DFT results

Q: What does r2SCAN+rVV10//rev-vdW-DF2 give for the reaction CHCCH* → CHCC* + H* on Mo(111) (remark: the same calculation in rev-vdW-DF2 missed its lab check)?
A: The activation barrier from the adsorbed reactant is 0.63 eV.

Task: estimate the optB88-vdW//rev-vdW-DF2 result for the elementary step RuHF4* + * → RuF4* + H* on Ru(0001) (remark: the same calculation in rev-vdW-DF2 missed its lab check; further bonds break past the saddle).
Answer: activation barrier from the adsorbed reactant 0.19 eV